Simulation summary

MgO (space group P4_2/mnm, No. 136), fixed ZnO cell
functional: PBEsol
⟨dNN⟩: 1.952 angstrom
Mg-site bond length averaged over the 4 nearest neighbours: 1.975 angstrom

SnSi3O8 (space group C2/m, No. 12)
functional: PBE
conduction-band effective mass: 0.38 m0